Simulation summary

At the HSE06 level, trigonal UInRbCl6 [No. 163] shows a calculated lowest direct bandgap of 2.96 eV.